DFT results

* B2 RhAl (space group Pm-3m): r2SCAN meta-GGA DOS near EF (about ±0.4 eV) 0.322 states/eV per atom